Compound, Space group, System, Method, Remark, Net moment [μB per atom]
CdV2Cl6, C2/m, "sheet, number of layers: 1", DFT-r2SCAN, not the ground state, 0.67
Na2CuF4, P21/c, "(010) surface, 9.2 Å film", DFT-r2SCAN, -, 0.14
Ag3Ti2, I4/mmm, -, N12, -, 0.21
GeTiSe3, R-3, "sheet, 2 layers", rVV10, -, 0.00